Computed values

r²SCAN+rVV10 gives SbOSe (space group C2) a pressure derivative of the band gap of -212 meV/GPa, a calculated derivative of the band gap with respect to ln V of 4.17 eV, a calculated change in the smallest direct energy gap per unit volumetric strain of 1.27 eV and a bulk modulus of 19.7 GPa.
r2SCAN predicts that Ba2CaCu3F14 (space group C2/c, No. 15) has a pressure derivative of the band gap of -16.6 meV/GPa, a calculated derivative of the band gap with respect to ln V of 1.16 eV, a calculated change in the smallest direct energy gap per unit volumetric strain of 1.19 eV, a relative change in magnetic moment per unit volumetric strain, (dM/M)/(dV/V) of 0.01 and a bulk modulus of 69.9 GPa.
r2SCAN gives CuIn3P2S2 (space group P-4m2, No. 115) a pressure derivative of the band gap of 55.9 meV/GPa, a calculated derivative of the band gap with respect to ln V of -3.92 eV, a calculated change in the smallest direct energy gap per unit volumetric strain of -3.92 eV and a bulk modulus of 70.1 GPa.
r2SCAN predicts that Ca4BiO(PO4)3 (space group P21/m, No. 11) has a pressure derivative of the band gap of 6.9 meV/GPa, a calculated derivative of the band gap with respect to ln V of -0.61 eV, a calculated change in the smallest direct energy gap per unit volumetric strain of -1.75 eV and a bulk modulus of 89.1 GPa.